First-principles data

H-terminated Si(001)-(2×1), reaction Si2Cl6(g) + H* → SiCl3* + SiHCl3(g) (exchange with a surface group; the two bonds swap partners) at a surface Ge atom next to Si, 2.36 nm² cell
functional: r2SCAN+rVV10
outward dipole change Δμ per cell (TS − initial surface): -0.07 e Å
Hirshfeld partial charge of the reacting Ge at the TS: 0.00 e
Hirshfeld partial charge of the reacting H at the TS: -0.07 e
reaction-induced change in the cell's outward surface dipole, with any gaseous byproduct removed, relative to the surface before the step: -0.19 e Å

slab of Si(110) whose top-layer atoms are each capped with one H, etch step (*Si)(*SiH)2SiH + H2O(g) + H2O(g) → (*Si)(*SiH)2Si(OH) + H2(g) + H2O(g) (H2O replacing H, with a second H2O as the proton's relay), 1.25 nm² cell
functional: r2SCAN+rVV10
dipole change Δμ per cell along the outward surface normal (TS minus starting surface): 0.31 e Å
Hirshfeld charge of the reacting Si in the TS: 0.14 e
Δμ per cell along the outward normal (final minus initial surface, any gaseous product removed): -0.06 e Å